Cu2FeTiS4 (space group P-4m2) by HSE => largest atomic moment 3.78 μB, magnetisation 0.00 T
AlCrSbO6 (space group P42nm) by r2SCAN+U => largest atomic moment 1.76 μB, magnetisation 0.00 T, lead of parallel spins over the best other order -2 meV per magnetic atom
Ca4Mn2RuO9 (space group P1) by r2SCAN+U => largest atomic moment 3.95 μB, magnetisation 0.00 T, lead of parallel spins over the best other order -90 meV per magnetic atom
Zr$_2$Co$_{11}$ intermetallic (space group R$\bar{3}$m) by GGA-PBE => largest atomic moment 1.66 μB, magnetisation 1.02 T, size of the spin polarisation at Fermi level 65 %, lead of parallel spins over the best other order 53 meV per magnetic atom; vs experiment: Zr2Co11 (rhombohedral): saturation magnetisation 0.8 T
Ti3Ni4 (space group P-6m2) by r²SCAN => largest atomic moment 0.23 μB, magnetisation 0.09 T, size of the spin polarisation at Fermi level 3 %, lead of parallel spins over the best other order 7 meV per magnetic atom
Ce$_3$Sn intermetallic (space group Pm$\bar{3}$m) by r²SCAN => largest atomic moment 1.38 μB, magnetisation 0.50 T, size of the spin polarisation at Fermi level 41 %, lead of parallel spins over the best other order 37 meV per magnetic atom
TiFe6Si3 (space group R3m) by r²SCAN (remark: the magnetic order is undecided) => largest atomic moment 2.83 μB, magnetisation 0.00 T, size of the spin polarisation at Fermi level 0.0 %, lead of parallel spins over the best other order -1.8 meV per magnetic atom
MnTaF6 (space group P-1) by r2SCAN+U => largest atomic moment 4.27 μB, magnetisation 0.39 T
lithium iron germanide (Li$_3$Fe$_6$Ge$_4$) (space group P6/mmm) by r²SCAN => largest atomic moment 2.40 μB, magnetisation 0.00 T, size of the spin polarisation at Fermi level 0.0 %, lead of parallel spins over the best other order -97 meV per magnetic atom
TiPtAl intermetallic (space group P6$_3$/mmc) by r²SCAN => largest atomic moment 0.44 μB, magnetisation 0.00 T, size of the spin polarisation at Fermi level 0.0 %, lead of parallel spins over the best other order -4 meV per magnetic atom
Na$_2$FeO$_6$P (space group P2$_1$/m) by r2SCAN+U => largest atomic moment 3.86 μB, magnetisation 0.00 T, lead of parallel spins over the best other order -44 meV per magnetic atom
AgCr2S4 (space group R3m) by r²SCAN (remark: the magnetic order is undecided) => largest atomic moment 2.65 μB, magnetisation 0.46 T, size of the spin polarisation at Fermi level 94 %, lead of parallel spins over the best other order 2 meV per magnetic atom
barium chromium arsenide (BaCrAs) (space group P4/nmm) by r²SCAN => largest atomic moment 3.74 μB, magnetisation 0.00 T, size of the spin polarisation at Fermi level 0.0 %, lead of parallel spins over the best other order -348 meV per magnetic atom
thallium aluminum chromium fluoride (TlAlCrF$_7$) (space group P$\bar{1}$) by r2SCAN+rVV10 (remark: the magnetic order is undecided) => largest atomic moment 2.36 μB, magnetisation 0.28 T, lead of parallel spins over the best other order 0.0 meV per magnetic atom
silver chromium sulfide (Ag$_4$Cr$_5$S$_{10}$) (space group C2/m) by r2SCAN+rVV10 => largest atomic moment 2.63 μB, magnetisation 0.26 T, size of the spin polarisation at Fermi level 99 %, lead of parallel spins over the best other order -5 meV per magnetic atom
Cr$_2$SiB$_2$ (space group P6$_3$/mmc) by r²SCAN => largest atomic moment 0.65 μB, lead of parallel spins over the best other order -25 meV per magnetic atom